Compound; Space group; Case; Functional; Result; experiment
SnGeSi4; P-1; -1% uniaxial strain parallel to [010]; PBEsol; calculated energy band gap 0.33 eV; -
ScAlO3; C2/m; (001) plane strained biaxially by -1.5%; LDA; "longest O–neighbour distance in the first coordination sphere 2.236 Å; strain component in the direction normal to (001) 1.080 %"; -
Mn3B; Cmcm; -; MACE-MPA-0 (machine-learned potential); ΔEf -0.34 eV per atom; -
InTe; -; nanosheet; PET-OMAD-S (machine-learned potential); average in-plane Young's modulus Y2D 40.27 N/m; -
wurtzite GaN; -; -1% uniaxial strain parallel to [1-100]; PBE; "lowest optical phonon frequency at Γ (imaginary shown as negative) 136.2 cm^-1; mean electronic dielectric constant ε∞ 5.973; mean long-wavelength refractive index 2.444"; "unstrained GaN (hexagonal, P63mc): electronic permittivity = 5.35 (298 K); unstrained GaN (wurtzite, P63mc): refractive index = 2.33 (visible range)"
HfMo2Se6; P-3m1; -; HSE06; calculated energy band gap 0.00 eV; -
HfCl3; P63/mcm; -; PBE+D3(BJ); ΔEf -1.81 eV per atom; HfCl3 (phase not stated): formation enthalpy = -195 kcal/mol (298 K)
HfZr2SnS8; I-4; under an applied pressure of 1 GPa; PBEsol; "a-axis length 6.137 Å; c-axis length 12.80 Å; volumetric mass density 5.073 g/cm³; average distance from each atom to its closest neighbor 2.474 Å; distance from tin to the closest atom in its first coordination shell 2.413 Å; longest Sn–neighbour distance in the first coordination sphere 2.413 Å"; -